Simulation summary

With HSE06 on r2SCAN geometries, we obtain for a Ga atom (bonded to 5 O at 1.86 to 2.03 Å) in amorphous Ga2O3 (defect-free, quenched sample 4) (remark: such values missed their lab check; a learned potential made the glass) a quadrupole coupling C_Q of ⁷¹Ga of 11.9 MHz.

Calculations on a Ga atom (with a share of the trapped electrons; neighbours O at 1.87, 1.89 and 1.96 Å; nearest metal In at 2.71 Å; 1.67 Å from the defect) at an O vacancy (charge 0; the missing O was bonded to 1 In and 2 Ga; nearest metals Ga at 1.7 Å, In at 2.0 Å, Ga at 2.1 Å, Ga at 3.0 Å and Zn at 3.3 Å) in amorphous InGaZnO4 (cooled at 270 K/ps) with r²SCAN (remark: such values missed their lab check; a learned potential made the glass) yield a quadrupole coupling C_Q of ⁷¹Ga of 18.4 MHz and a field-gradient asymmetry η of 0.65.

Calculations on a Ga atom (bonded to 4 O at 1.84 to 2.00 Å) in amorphous multicomponent oxide with In, Ga and Zn cations in a mole ratio of 1:2:1 (defect-free, quenched sample 2) with HSE06 on r2SCAN geometries (remark: such values missed their lab check; a learned potential made the glass) yield a quadrupole coupling C_Q of ⁷¹Ga of 26.2 MHz.

Calculations on a Ga atom (bonded to 4 O at 1.82 to 1.86 Å) (the higher in coupling of 2 such) in amorphous oxide of Ga and Zn in the atomic ratio 5:1 (defect-free, quenched sample 2) with r2SCAN with semicore states (remark: such values missed their lab check; a learned potential made the glass) yield a quadrupole coupling C_Q of ⁷¹Ga of 15.4 MHz.

With HSE06 on r2SCAN geometries, we obtain for a Ga atom (bonded to 4 O; 3.95 Å from the defect) at interstitial H (charge -1; as a hydroxyl; nearest metals Zn at 2.6 Å, In at 2.6 Å, In at 2.7 Å, Ga at 3.0 Å and Ga at 3.1 Å) in amorphous multicomponent oxide with In, Ga and Zn cations in a mole ratio of 1:3:2 (remark: such values missed their lab check; a learned potential made the glass; metals trap two of the electrons, and in HSE06 such forms are almost never as stable as charge +1) a quadrupole coupling C_Q of ⁷¹Ga of -25.0 MHz.

With LAK on r2SCAN geometries, we obtain for a Ga atom (bonded to 4 O; 3.04 Å from the defect) at an O vacancy (charge +2; the missing O was bonded to 1 In, 2 Ga and 1 Zn; nearest metals Ga at 2.1 Å, Ga at 2.2 Å, In at 2.7 Å, Ga at 3.0 Å and Zn at 3.1 Å) in amorphous In-Ga-Zn oxide (In:Ga:Zn = 2:1:1) (remark: such values missed their lab check; a learned potential made the glass; includes a lasting rearrangement of the glass) a quadrupole coupling C_Q of ⁷¹Ga of 22.2 MHz.

With LAK on r2SCAN geometries, we obtain for a Ga atom (bonded to 5 O; to 4 O without the defect; 2.50 Å from the defect) at interstitial H (charge -1; as a hydroxyl; nearest metals Zn at 2.3 Å, Zn at 2.3 Å, Ga at 2.5 Å, Ga at 2.8 Å and In at 3.0 Å) in amorphous multicomponent oxide with In, Ga and Zn cations in a mole ratio of 1:1:2 (remark: such values missed their lab check; a learned potential made the glass; metals trap two of the electrons, and in HSE06 such forms are almost never as stable as charge +1) a quadrupole coupling C_Q of ⁷¹Ga of -10.2 MHz.

With HSE06 on r2SCAN geometries, we obtain for a Ga atom (bonded to 5 O; 3.48 Å from the defect) at an O vacancy (charge +2; the missing O was bonded to 1 In and 2 Ga; nearest metals Ga at 1.7 Å, Ga at 1.9 Å, In at 2.2 Å, In at 3.2 Å and Ga at 3.5 Å) in amorphous oxide of In and Ga in the atomic ratio 1:2 (remark: such values missed their lab check; a learned potential made the glass; the sign means little, as η is near 1) a quadrupole coupling C_Q of ⁷¹Ga of -8.2 MHz.